DFT results

Within RPBE + transition-state theory with r2SCAN vibrations, orthorhombic Ni5Al3 in No. 65 (0.2 at.% off stoichiometry on the Ni-rich side, lattice constants a < b) (remark: the same calculation in r2SCAN missed its lab check on diffusion in compounds; a lower path may exist) is found to have a Arrhenius activation energy at 300 °C of the net-transport (not tracer) diffusivity of whole formula units (along b) of 3.00 eV, a log10 of the net-transport (not tracer) diffusivity of whole formula units in cm²/s at 100 °C (along b) of -41.2, a log10 of the net-transport (not tracer) diffusivity of whole formula units in cm²/s at 300 °C (along b) of -27.2 and a log10 of the net-transport (not tracer) diffusivity of whole formula units in cm²/s at 400 °C (along b) of -23.2.
Within PBEsol + transition-state theory with r2SCAN vibrations, trigonal Cu2Al3 in No. 164 (ideal stoichiometry) (remark: the same calculation in r2SCAN missed its lab check on diffusion in compounds; a lower path may exist) is found to have a Arrhenius activation energy at 300 °C of the net-transport (not tracer) diffusivity of whole formula units (along c) of 1.38 eV, a log10 of the net-transport (not tracer) diffusivity of whole formula units in cm²/s at 100 °C (along c) of -20.0, a log10 of the net-transport (not tracer) diffusivity of whole formula units in cm²/s at 300 °C (along c) of -13.4 and a log10 of the net-transport (not tracer) diffusivity of whole formula units in cm²/s at 400 °C (along c) of -11.6.
CaSi2 in R-3m (0.2 at.% excess Si) was studied in RPBE + transition-state theory with r2SCAN vibrations (remark: the same calculation in r2SCAN missed its lab check on diffusion in compounds; a lower path may exist), where its Arrhenius activation energy at 300 °C of the net-transport (not tracer) diffusivity of whole formula units (in the basal plane) equals 1.34 eV, its log10 of the net-transport (not tracer) diffusivity of whole formula units in cm²/s at 100 °C (in the basal plane) equals -19.4, its log10 of the net-transport (not tracer) diffusivity of whole formula units in cm²/s at 300 °C (in the basal plane) equals -13.1 and its log10 of the net-transport (not tracer) diffusivity of whole formula units in cm²/s at 400 °C (in the basal plane) equals -11.4.
orthorhombic ZrSi (zirconium monosilicide) in No. 63 (Zr-rich by 0.2 at.%) was studied in r2SCAN + transition-state theory with r2SCAN vibrations (remark: this method missed its lab check on diffusion in compounds; a lower path may exist), where its Arrhenius activation energy at 300 °C of the net-transport (not tracer) diffusivity of whole formula units (along c) equals 2.56 eV, its log10 of the net-transport (not tracer) diffusivity of whole formula units in cm²/s at 100 °C (along c) equals -38.2, its log10 of the net-transport (not tracer) diffusivity of whole formula units in cm²/s at 300 °C (along c) equals -26.0, its log10 of the net-transport (not tracer) diffusivity of whole formula units in cm²/s at 400 °C (along c) equals -22.7, its prefactor of the net-transport (not tracer) diffusivity of whole formula units (along c) equals 0.0003 cm²/s and its activation volume of the net-transport (not tracer) diffusivity of whole formula units (along c) equals 0.31 atomic volumes.
Os2Al3 in I4/mmm (0.2 at.% excess Al) was studied in r2SCAN + transition-state theory with r2SCAN vibrations (remark: this method missed its lab check on diffusion in compounds; a lower path may exist; uses lower magnetic states in which it wasn't relaxed), where its Arrhenius activation energy at 300 °C of the net-transport (not tracer) diffusivity of whole formula units (in the basal plane) equals 3.81 eV, its log10 of the net-transport (not tracer) diffusivity of whole formula units in cm²/s at 100 °C (in the basal plane) equals -53.1, its log10 of the net-transport (not tracer) diffusivity of whole formula units in cm²/s at 300 °C (in the basal plane) equals -35.9, its log10 of the net-transport (not tracer) diffusivity of whole formula units in cm²/s at 400 °C (in the basal plane) equals -30.9, its prefactor of the net-transport (not tracer) diffusivity of whole formula units (in the basal plane) equals 0.004 cm²/s and its activation volume of the net-transport (not tracer) diffusivity of whole formula units (in the basal plane) equals 0.73 atomic volumes.
hexagonal Ti5Si3 (pentatitanium trisilicide) in No. 193 (Si-rich by 0.2 at.%) was studied in PBEsol + transition-state theory with r2SCAN vibrations (remark: the same calculation in r2SCAN missed its lab check on diffusion in compounds; a lower path may exist), where its Arrhenius activation energy at 300 °C of the net-transport (not tracer) diffusivity of whole formula units (along c) equals 3.82 eV, its log10 of the net-transport (not tracer) diffusivity of whole formula units in cm²/s at 100 °C (along c) equals -50.0, its log10 of the net-transport (not tracer) diffusivity of whole formula units in cm²/s at 300 °C (along c) equals -32.7 and its log10 of the net-transport (not tracer) diffusivity of whole formula units in cm²/s at 400 °C (along c) equals -27.7.
cubic OsSi (osmium monosilicide) in No. 221 (Si-rich by 0.2 at.%) was studied in RPBE + transition-state theory with r2SCAN vibrations (remark: the same calculation in r2SCAN missed its lab check on diffusion in compounds; a lower path may exist), where its Arrhenius activation energy at 300 °C of the net-transport (not tracer) diffusivity of whole formula units equals 3.19 eV, its log10 of the net-transport (not tracer) diffusivity of whole formula units in cm²/s at 100 °C equals -50.9, its log10 of the net-transport (not tracer) diffusivity of whole formula units in cm²/s at 300 °C equals -35.8 and its log10 of the net-transport (not tracer) diffusivity of whole formula units in cm²/s at 400 °C equals -31.6.
Within r2SCAN + transition-state theory with r2SCAN vibrations, orthorhombic IrSi (iridium monosilicide) in No. 62 (Si-rich by 0.2 at.%) (remark: this method missed its lab check on diffusion in compounds; the perfect crystal would probably distort at 0 K; a lower path may exist; the crystal distorts easily, so it may depend on the cell; may not be converged with the cell's size) is found to have a Arrhenius activation energy at 300 °C of the net-transport (not tracer) diffusivity of whole formula units (along b) of 2.53 eV, a log10 of the net-transport (not tracer) diffusivity of whole formula units in cm²/s at 100 °C (along b) of -40.5, a log10 of the net-transport (not tracer) diffusivity of whole formula units in cm²/s at 300 °C (along b) of -28.5, a log10 of the net-transport (not tracer) diffusivity of whole formula units in cm²/s at 400 °C (along b) of -25.2, a prefactor of the net-transport (not tracer) diffusivity of whole formula units (along b) of 5e-07 cm²/s and an activation volume of the net-transport (not tracer) diffusivity of whole formula units (along b) of 1.10 atomic volumes.